Computed values

Task: estimate the B3LYP-D4/C-PCM result for the first-formed intermediate in the aqueous reaction of HF2⁻ with the TiO2 model cluster Ti(OH)3-OTi(OH)3 that breaks the titanium–oxygen bond (no further explicit waters, etchant at 1 mol/L, a path on which the metal first binds the new group; at this point: with the bond whole and a new group other than water on the metal).
Answer: Ti–O_LG distance (LG: leaving group) 1.816 angstrom, titanium–fluorine distance in the new bond 1.834 angstrom and ∠(new ligand–central atom–leaving group) 99 deg

Q: What does B3LYP-D4/C-PCM give for the intermediate minimum along the reaction coordinate for Ti–O scission by HF in the water-solvated TiO2 model cluster Ti(OH)F2-OTi(OH)3 (3 further explicit waters, etchant at 1 mol/L, a path on which the metal first binds the new group; at this point: with the bond whole and a new group other than water on the metal)?
A: The Ti–O_LG distance (LG: leaving group) is 1.740 angstrom.

Q: What does B3LYP-D4/C-PCM give for the TS of Ti–O bond cleavage by OH⁻ in water, for the Ti(OH)3–OTi(OH)3 cluster model of TiO2 (2 further explicit waters, etchant at 1 mol/L, hydrolysis; at this point: Ti-O breaks)?
A: The Ti–O_LG distance (LG: leaving group) is 3.025 angstrom and the imaginary-mode frequency νi (magnitude) is 73 cm-1.

Q: What does B3LYP-D4/C-PCM give for the third transition state in the aqueous cleavage of the Ti-O bond of Ti(OH)3-OTi(OH)3 (a cluster model of TiO2) by HF2⁻ (1 further explicit water, etchant at 1 mol/L, a path on which the metal first binds the new group; at this point: Ti-O breaks)?
A: The Ti–O_LG distance (LG: leaving group) is 3.039 angstrom and the imaginary-mode frequency νi (magnitude) is 40 cm-1.